F-terminated Si(100)-(2×1) (one F per dimer atom), one impact of a neutral 50 eV Ar atom, θ_i = 0°, b = 1.28 Å from F at +1.5 Å and 1.26 Å from Si at 0 Å relative to the top, T_slab = 0 K, at max force on the projectile by r2SCAN+rVV10 on r2SCAN geometries (remark: not checked against measurements; one trajectory, not a mean) → PE vs. resting slab + distant projectile 19.45 eV
rearranged form of amorphous Si3N4 with F and NH, one impact of a neutral 50 eV Ar atom, incident along the normal, on a line that passes 0.33 Å from H 1.0 Å below the top and 0.78 Å from N 1.8 Å below the top, slab at 0 K, at the moment of the greatest force on the projectile by RPBE on r2SCAN geometries (remark: not checked against measurements; one trajectory, not a mean; a learned potential made the glass) → PE vs. resting slab + distant projectile 11.78 eV